First-principles data

Task: estimate the TASK result for As on Si's site with added H near the interface of SiO2 on Si0.75Ge0.25(001) strained to Si (3.5 Å from interface 1 on the Si$_{0.75}$Ge$_{0.25}$ side) (remark: one site in one model; shallow levels aren't counted; the passivant doesn't stay bonded at the defect; its depth differs with its charge).
Answer: stable charge across the gap of Si0.75Ge0.25 0.00 e